Tl2CuCdScTe4 (P3m1), temperature: 600, bands: hse06, carriers: holes, doping: 19 by r2SCAN's bands fitted to HSE06's (with spin-orbit coupling) => band-gap energy of the bands employed, from HSE06 with spin-orbit coupling (SOC) 0.65 eV
Au2CdMgCs2Te4 (C222) by r2SCANh, of the electrons alone, at long wavelengths => double refraction 0.262, real part of the refractive index 2.272
PaMnCSb (P4/nmm), temperature: 300 by Boltzmann equation in r2SCAN (remark: without scattering by spins) => average lattice thermal conductivity at 300 K from the Boltzmann transport equation with r2SCAN 7.40 W/m-K, r2SCAN phonon thermal conductivity κph in the direction of poorest heat conduction at 300 K 2.08 W/m-K, lattice thermal conductivity anisotropy κ_max/κ_min at 300 K (r2SCAN) 4.8
GaAlB2O6 (P2/c) by r²SCAN => mass per unit volume 4.32 g/cc, E_coh per atom 6.23 eV per atom